First-principles data

Compound & Symmetry & System & Theory & Result \\
\hline
B20 nickel monosilicide & P2_13, #198 & - & r²SCAN & D(E) averaged from about 0.2 eV below to about 0.2 eV above E_F 0.308 states/eV per atom \\
(110) cubic barium chloride surface & - & 15.5 Å thin film & GGA-PBE & average nearest-neighbor distance 3.126 angstrom; geometric slab thickness excluding atomic radii 13.16 angstrom; minimum nearest-neighbour distance 3.050 angstrom \\
Ti2NiMnO6 & R3, #146 & neutral Mn monovacancy (V_Mn), 40-atom host supercell & revPBE & net magnetic moment of the simulation cell (spin only) 5 μ_B; largest local magnetic moment (spin contribution) 4.203 μ_B \\
yttrium(III) selenide (Y2Se3) & R-3m, #166 & free-standing 2D crystal, 1 monolayer & r²SCAN & calculated band gap 2.4 eV \\
magnesium silicon nitride (MgSiN2) & R-3m, #166 & (10-10) surface, 6.5 Å thin film & MS2 & E_vac − E_F 4.7 eV \\
(010) Al3Ga2NP4 surface & Cm, #8 & 7.4 Å thin film & HSE06@PBE & ionization potential 6.1 eV \\
(11-20) NiCoSbI surface & P3m1, #156 & 3.9 Å thin film & GGA-PBE & D(E) averaged from about 0.2 eV below to about 0.2 eV above E_F 0.994 states/eV per atom \\
Sn2Cu3Ag3 & Pm, #6 & substitutional In impurity at the Sn site (In_Sn) (site 2 of 2), dopant: In, 12.5% & GGA-PBEsol & D(E) averaged from about 0.4 eV below to about 0.4 eV above E_F 0.253 states/eV per atom \\